Calculated properties

DFT (r2SCAN) predicts that orthorhombic UTcC<sub>2</sub> (space group Pnma) has a longest distance from U to its first shell of neighbours of 2.483 Å.

DFT (PBEsol) gives orthorhombic U<sub>2</sub>TlSe<sub>6</sub> (space group Immm) (+1.2% biaxial strain in the (001) plane) a longest distance from U to its first shell of neighbours of 2.922 Å and a strain normal to the (001) plane of -1.123 %.